According to r2SCAN+rVV10, NiMo₂VB₃ [Cmcm, orthorhombic] has a maximum plasma frequency over all directions of 2.58 eV and a plasma energy ratio max(ħω_p)/min(ħω_p) of 1.33.